Formula & System & Functional & Remark & Result \\
\hline
propane adsorbed on bare Cu(111) & coverage 1.14 per nm², intact & r2SCAN+rVV10 & - & sum of the net atomic Bader charges over the adsorbate -0.04 e; work function shift upon adsorption -0.41 eV \\
Cu(cyclo[CCH2CH2CHCHCH2CH2CH]) adsorbed on Al-terminated θ-CuAl2(001) & - & rev-vdW-DF2 & the surface itself rearranges & Bader net charge Q_ads -2.41 e; adsorbate-induced work function change, one adsorbate per 1.46 nm² -0.36 eV; highest harmonic wavenumber of the adsorbate 3022 cm-1 \\
Ru(PF2) adsorbate on Ru(0001) & - & rev-vdW-DF2 & - & Bader net charge Q_ads -0.18 e; adsorbate-induced work function change, one adsorbate per 1.02 nm² -0.03 eV; highest harmonic wavenumber of the adsorbate 730 cm-1 \\
atomic H adsorbed on bare amorphous Al2O3 & coverage 0.90 per nm² & r2SCAN+rVV10 & a self-trapped state could be lower; the gap nearly closes, so it's sensitive to the cell and method; one small patch, and a learned potential made the glass & sum of the net atomic Bader charges over the adsorbate 0.62 e; E_vac(after adsorption) − E_vac(before adsorption) -0.54 eV; magnitude of the net Hirshfeld spin moment on the adsorbate 0.01 Bohr magnetons \\
hexafluorobutadiene adsorbed on amorphous SiO2 with 4.1 Si-CH3 per nm² & coverage 0.69 per nm², intact & r2SCAN+rVV10 & one small patch, and a learned potential made the glass; at best metastable, as a reacted form is lower in r2SCAN+rVV10 & sum of the net atomic Bader charges over the adsorbate -0.05 e; E_vac(after adsorption) − E_vac(before adsorption) 0.06 eV \\
N2O adsorbed on a β-Si3N4(0001) surface terminated with 6.0 NH2 nm⁻² and 6.0 NH nm⁻² & coverage 0.67 per nm², intact & r2SCAN+rVV10 & - & sum of the net atomic Bader charges over the adsorbate -0.02 e; E_vac(after adsorption) − E_vac(before adsorption) 0.05 eV \\
CNH adsorbed on the Si-terminated HfSi(210) surface (b < c < a) & - & rev-vdW-DF2 & - & Bader net charge Q_ads -1.61 e; adsorbate-induced work function change, one adsorbate per 1.07 nm² -0.13 eV; highest harmonic wavenumber of the adsorbate 3301 cm-1 \\
H2S adsorbed on zinc-blende ZnS(110), with one H2S for each top Zn, a third of them split into SH and H & coverage 0.82 per nm², intact & r2SCAN+rVV10 & - & sum of the net atomic Bader charges over the adsorbate -0.01 e; E_vac(after adsorption) − E_vac(before adsorption) 0.10 eV \\
cyclo[C(CH2CH3)(Si)CHCHCHCH] adsorbed on Ni/Si-terminated NiSi(010) (axes b < a < c) & - & rev-vdW-DF2 & - & Bader net charge Q_ads -1.07 e; adsorbate-induced work function change, one adsorbate per 1.16 nm² -0.78 eV; highest harmonic wavenumber of the adsorbate 3085 cm-1 \\
benzotriazole adsorbed on Si(100)-(2×1), with one Cl on each dimer atom & coverage 0.85 per nm², intact & r2SCAN+rVV10 & - & sum of the net atomic Bader charges over the adsorbate 0.02 e; E_vac(after adsorption) − E_vac(before adsorption) 0.06 eV \\
O3 adsorbed on bare rutile TiO2(110) & coverage 0.87 per nm², intact & r2SCAN+rVV10 & the gap nearly closes, so it's sensitive to the cell and method & sum of the net atomic Bader charges over the adsorbate -0.16 e; E_vac(after adsorption) − E_vac(before adsorption) -0.24 eV \\
SiH3(NiPr2) adsorbate on TiN(111) with a mixed O/O-H termination (2:1) that completely fills the next-layer N sites & coverage 1.08 per nm², intact & r2SCAN+rVV10 & an idealized termination & sum of the net atomic Bader charges over the adsorbate 0.08 e; work function shift upon adsorption -0.29 eV \\
W(NtBu)2(NMe2)2 adsorbed on bare cubic TaN(100), distorted & coverage 0.65 per nm², intact & r2SCAN+rVV10 & the thin slab distorts; the surface is metastable, as it has a lower form; at best metastable, as a reacted form is lower in r2SCAN+rVV10; a bond of the surface opens & sum of the net atomic Bader charges over the adsorbate -0.54 e; work function shift upon adsorption -0.51 eV \\
CH3O adsorbed on Ni-terminated δ-Ni2Si(100) (axes b < a < c) & - & rev-vdW-DF2 & - & Bader net charge Q_ads -0.75 e; adsorbate-induced work function change, one adsorbate per 1.05 nm² -0.40 eV; highest harmonic wavenumber of the adsorbate 3035 cm-1 \\
CH3C(CH)CH/IrAl(110) with mixed Al/Ir termination & - & rev-vdW-DF2 & - & Bader net charge Q_ads -0.35 e; adsorbate-induced work function change, one adsorbate per 1.02 nm² -0.54 eV; highest harmonic wavenumber of the adsorbate 3018 cm-1 \\
SiF adsorbate on TaSi2(10-12), Si-terminated & - & rev-vdW-DF2 & - & Bader net charge Q_ads -0.30 e; adsorbate-induced work function change, one adsorbate per 1.53 nm² 0.13 eV; highest harmonic wavenumber of the adsorbate 820 cm-1 \\
Hf(HN(CH3)2)(NH2) adspecies on the (100) surface of Hf/N-terminated HfN & - & rev-vdW-DF2 & the program warned about an electronic state & Bader net charge Q_ads 0.19 e; adsorbate-induced work function change, one adsorbate per 1.03 nm² -0.83 eV; highest harmonic wavenumber of the adsorbate 3364 cm-1 \\
MoOF adsorbed on Mo(110) precovered with 8.9 C per nm² & 1.12 nm² cell & rev-vdW-DF2 & the surface itself rearranges; the layer rearranges into a higher form than its reference, and a lower one may exist; an adsorbed state may be short-lived; the layer has a lower arrangement that the search missed; may include a further rebuilding of the surface & Bader net charge Q_ads -0.74 e; adsorbate-induced work function change -0.31 eV; highest harmonic wavenumber of the adsorbate 465 cm-1 \\
CH3CH2CH(ads) on Si-terminated TiSi2(111), C54 phase & - & rev-vdW-DF2 & - & Bader net charge Q_ads -1.30 e; adsorbate-induced work function change, one adsorbate per 1.36 nm² -0.31 eV; highest harmonic wavenumber of the adsorbate 3009 cm-1 \\
Co(CO)3(NO) adsorbate on the clean (0001) surface of cobalt & coverage 1.19 per nm², intact & r2SCAN+rVV10 & - & sum of the net atomic Bader charges over the adsorbate -1.06 e; work function shift upon adsorption 0.33 eV; magnitude of the net Hirshfeld spin moment on the adsorbate 0.44 Bohr magnetons \\
AlMe3 adsorbed on bare rutile GeO2(110) & coverage 0.93 per nm², intact & r2SCAN+rVV10 & the gap nearly closes, so it's sensitive to the cell and method; at best metastable, as a reacted form is lower in r2SCAN+rVV10 & sum of the net atomic Bader charges over the adsorbate 0.14 e; E_vac(after adsorption) − E_vac(before adsorption) 0.30 eV \\
MeSH adsorbed on bare RuO2(110) & coverage 0.85 per nm², intact & r2SCAN+rVV10 & the slab's magnetism is unchecked; the slab's magnetism is probably much exaggerated; at best metastable, as a reacted form is lower in r2SCAN+rVV10 & sum of the net atomic Bader charges over the adsorbate 0.25 e; work function shift upon adsorption -0.64 eV; magnitude of the net Hirshfeld spin moment on the adsorbate 0.00 Bohr magnetons \\
Mo(N(CH3)2)3 adsorbed on Mo/N-terminated β-Mo2N(001) & - & rev-vdW-DF2 & - & Bader net charge Q_ads -0.33 e; adsorbate-induced work function change, one adsorbate per 1.62 nm² -0.73 eV; highest harmonic wavenumber of the adsorbate 3000 cm-1 \\
acetic acid adsorbed on fluorinated monoclinic HfO2(001), with 7.6 bridging F per nm² & coverage 0.95 per nm², intact & r2SCAN+rVV10 & one of several forms of this termination; the surface is metastable, as it has a lower form & sum of the net atomic Bader charges over the adsorbate 0.03 e; E_vac(after adsorption) − E_vac(before adsorption) -0.83 eV \\
Ti(C2H4)I3 adsorbate on Al3Ti(110), Al-terminated & - & rev-vdW-DF2 & some starts fell apart, so it may be short-lived & Bader net charge Q_ads -2.05 e; adsorbate-induced work function change, one adsorbate per 1.4 nm² 0.12 eV; highest harmonic wavenumber of the adsorbate 2987 cm-1 \\
CH3 adsorbed on Al-terminated RuAl(100) precovered with 7.4 CH3 per nm² & 1.07 nm² cell & rev-vdW-DF2 & the layer rearranges into a higher form than its reference, and a lower one may exist & Bader net charge Q_ads -0.71 e; adsorbate-induced work function change 0.10 eV; highest harmonic wavenumber of the adsorbate 3034 cm-1 \\
CHCHO adsorbate on Ir(111) & - & rev-vdW-DF2 & - & Bader net charge Q_ads -0.39 e; adsorbate-induced work function change, one adsorbate per 1.03 nm² -0.59 eV; highest harmonic wavenumber of the adsorbate 2987 cm-1 \\
SiCH3 adspecies on the Si termination of tetragonal MoSi2(112) & - & rev-vdW-DF2 & the surface itself rearranges & Bader net charge Q_ads 0.07 e; adsorbate-induced work function change, one adsorbate per 1.24 nm² -0.25 eV; highest harmonic wavenumber of the adsorbate 3037 cm-1 \\
atomic H adsorbed on Si-terminated CoSi2(111) precovered with 1.3 Co(Cp) per nm² & 1.49 nm² cell & rev-vdW-DF2 & - & Bader net charge Q_ads -0.43 e; adsorbate-induced work function change -0.05 eV; highest harmonic wavenumber of the adsorbate 1534 cm-1 \\
atomic H adsorbed on a free monolayer of WS2 & coverage 0.72 per nm² & r2SCAN+rVV10 & - & sum of the net atomic Bader charges over the adsorbate 0.02 e; E_vac(after adsorption) − E_vac(before adsorption) -0.13 eV; magnitude of the net Hirshfeld spin moment on the adsorbate 0.12 Bohr magnetons \\
Ni(Me-amd) adsorbed on Al/Ni-terminated NiAl(110) precovered with 4.3 CN per nm² & 0.94 nm² cell, Me-amd: N,N'-dimethylacetamidinate & rev-vdW-DF2 & the surface itself rearranges; the search may have missed a lower arrangement of the layer & Bader net charge Q_ads -0.67 e; adsorbate-induced work function change -0.74 eV; highest harmonic wavenumber of the adsorbate 3070 cm-1 \\
CF3COOH on clean monoclinic WO3(001) & coverage 0.92 per nm², intact & r2SCAN+rVV10 & - & sum of the net atomic Bader charges over the adsorbate 0.02 e; E_vac(after adsorption) − E_vac(before adsorption) -0.26 eV \\